SevenNet-0+D3(BJ) (machine-learned potential) run on SrLa2Te2F4 (I4/mmm) (remark: without LO-TO splitting) finished: top zone-centre optical mode = 301 cm⁻¹
HSE06 hybrid DFT run on Lu2B (Fm-3m) finished: calculated energy band gap = 0.00 eV
PBE0 run on orthorhombic BaMg₂O₃ (Immm, #71) finished: calculated energy band gap = 5.46 eV
DFT-LDA run on tetragonal CsRbCd₂P₂ (P4mm, #99) finished: atomic volume = 26.5 Å^3/atom
DFT (PBEsol) run on tetragonal LiAgMoO₄ (I4̄, #82) finished: atomic volume = 15.4 Å^3/atom
HSE06 hybrid DFT run on K2NbO3F (I4mm) finished: calculated energy band gap = 3.06 eV
DFT (PBEsol) run on LaBiO2Br2 (P4mm) finished: second-order elastic constant C13 = 34.27 GPa, second-order elastic constant C33 = 32.48 GPa, second-order elastic constant C44 = 25.04 GPa, polycrystalline Poisson's ratio ν (Hill average) = 0.257, longitudinal wave speed cL in a polycrystal = 3.338 km s⁻¹, transverse sound velocity vt of the polycrystalline aggregate = 1.909 km s⁻¹
r2SCAN meta-GGA run on chalcopyrite AgInS2 (I-42d), -4.5% biaxial strain in the (001) plane finished: strain along the (001) plane normal = 6.674 %
rev-vdW-DF2 run on tetragonal NbCu₂ (I4/mmm, #139) finished: density of states within about 0.2 eV of the Fermi energy = 0.693 states/eV per atom, avg. Fermi velocity vF = 5.897 10⁵ m/s
AM05 run on MgGa2HfO6 (R3) (remark: doubtful) finished: hole effective mass (harmonic mean over directions) = 2.268 m_0
r2SCAN meta-GGA run on Y2VAsO8 (I-4m2) finished: transverse sound velocity vt of the polycrystalline aggregate = 3.537 km s⁻¹, θD from elastic constants = 498.5 K
rev-vdW-DF2 run on triclinic Pb₄S₇O (P1, #1) (remark: doubtful: it includes the strain energy of another functional's geometry) finished: ΔH_mix relative to PbO₂ (Pbcn) and PbS₂ (Pbcn) = -6.345 meV per atom
HSEsol run on tetragonal YPt₅Al₂ (I4/mmm, #139) finished: density of states within about 0.2 eV of the Fermi energy = 0.162 states/eV per atom
HSE06 hybrid DFT run on YSc2Cu3O6 (C2/m) finished: highest Gamma-point phonon wavenumber of the calculated cell = 693.1 cm⁻¹, ΔH_mix relative to ScCuO₂ (R3̄m) and YCuO₂ (R3̄m) = 12.49 meV per atom
mBEEF run on tetragonal CaNiMnGe₂ (I4̄m2, #119) (remark: doubtful: it includes the strain energy of another functional's geometry) finished: formation energy from the elements = -0.49 eV per atom
DFT (PBEsol) run on cubic In₃AlN₄ (P4̄3m, #215), under biaxial strain of +1% in the (001) plane finished: calculated energy band gap = 0.43 eV